Ti4NbCo5(215) surface in P4/mmm, #123 / r2SCAN / surface energy 2.66 J/m2
Th2Cu7Al3(10-2) surface in P2/m, #10 / r2SCAN / surface energy 1.66 J/m2
olivine Lu2ZnS4(310) surface / r2SCAN / surface energy 0.78 J/m2
Y3MoO6(0001) surface in R-3, #148 / r2SCAN+U (remark: may be polar) / surface energy 1.45 J/m2
NaBiSe2 in R-3m, (21-34) surface / r2SCAN+rVV10 / surface energy 0.49 J/m2
TaW7(312) surface in P4/mmm, #123 / r2SCAN / surface energy 3.71 J/m2
Ca3MoO6 in P21/c, (110) surface / r2SCAN / surface energy 1.09 J/m2
Sc4ZrO(310) surface in C2/c, #15 / r2SCAN / surface energy 1.44 J/m2
Sr5Bi2Sb2(001) surface in Cmce, #64 / r2SCAN / surface energy 0.48 J/m2
GeMoO4(100) surface in I41md, #109 / r2SCAN / surface energy 1.07 J/m2
Sc8N5 in R-3m, (0001) surface / r2SCAN / surface energy 1.48 J/m2
MgTe2O5(021) surface in Pbcn, #60 / r2SCAN / surface energy 0.50 J/m2
Sn2MoO6(021) surface in Cmmm, #65 / r2SCAN (remark: may be polar) / surface energy 1.03 J/m2
larnite (Ca2SiO4), (100) face / r2SCAN / surface energy 1.02 J/m2
zinc-blende AlSb(211) surface / r2SCAN+rVV10 (remark: may be polar) / surface energy 1.02 J/m2
CdSbSe2Cl(10-1) surface in C2/m, #12 / r2SCAN+rVV10 / surface energy 0.28 J/m2
Sr2AsBr in R-3m, (0001) surface / r2SCAN+rVV10 (remark: may be polar) / surface energy 0.83 J/m2
IrPdB(311) surface in Fdd2, #43 / r2SCAN / surface energy 2.09 J/m2
SrMg5Sn2(121) surface in Immm, #71 / r2SCAN / surface energy 0.62 J/m2
AlSiCN(10-10) surface in P3m1, #156 / r2SCAN (remark: may be polar) / surface energy 2.79 J/m2
Hg2Ge2AsP3 in C2, (20-1) surface / r2SCAN / surface energy 0.55 J/m2
Sc2BiTe(011) surface in Pbcm, #57 / r2SCAN / surface energy 0.79 J/m2
NaZn4Sb3 in P63/mmc, (20-21) surface / r2SCAN+rVV10 (remark: perhaps lowered by a distortion) / surface energy 0.50 J/m2
CaCu2SiSe4 in I-42m, (001) surface / r2SCAN / surface energy 0.26 J/m2
SrDy2O4(100) surface in Fd-3m, #227 / r2SCAN / surface energy 1.18 J/m2
IrCuB(111) surface in Fdd2, #43 / r2SCAN / surface energy 1.93 J/m2
PdCu5Al2(001) surface in P-4m2, #115 / r2SCAN / surface energy 1.73 J/m2
PrAg2Sn2 in I4/mmm, (104) surface / r2SCAN+rVV10 / surface energy 0.95 J/m2
PaPt2Al in P63/mmc, (20-23) surface / r2SCAN / surface energy 1.78 J/m2
NiAs-type TiS(10-12) surface / PBEsol / surface energy 1.42 J/m2
LiSc4Ge4 in Pnma, (021) surface / r2SCAN / surface energy 1.27 J/m2
brizziite (NaSbO3), (0001) face / r2SCAN / surface energy 0.35 J/m2